At the GGA-PBE level, a Si_Sb center in ordered In₀.₅Al₀.₅As₀.₇₅Sb₀.₂₅ in R3m, #160 (1 in 4) (remark: doubtful: the moment doesn't fit the electron count, so bands are partly filled on this k-mesh) shows a net magnetic moment of the simulation cell (spin only) of 0.556 μ_B and a largest local magnetic moment (spin contribution) of 0.120 μ_B.

At the GGA-PBE level, BiSb3PO4Cl in Cm shows an electron effective mass m* of 0.32 m_e.